Computed values

FeBa₂H₆ [Fm3̄m, #225] | r2SCAN meta-GGA | minimum optical phonon frequency ω_min at the Γ point (imaginary modes negative) 104.3 cm-1
PdCu3 [I4/mmm] | N12 | minimum optical phonon frequency ω_min at the Γ point (imaginary modes negative) 136.7 cm-1